Simulation summary

formula, symmetry, functional, remark, formation energy [eV/atom]
CuGe4, P3121, WC, doubtful: it includes the strain energy of another functional's geometry, 0.15
Ni5PtSi6, Pmm2, PET-OMat-S (machine-learned potential), doubtful, -0.45
Co5B2, C2/c, SevenNet-l3i5 (machine-learned potential), -, -0.25
Hg2MgSeTe3Zn, Aem2, hybrid DFT (HSE06), -, -0.60